According to revTPSS, monoclinic WMoO6 (P2_1/m, monoclinic) (P21/m ordering, 33% unlike pairs) (remark: doubtful: it includes the strain energy of another functional's geometry) has a relative energy taking the P21/m atomic ordering with 0% unlike-species pairs as zero of -0.446 meV/atom.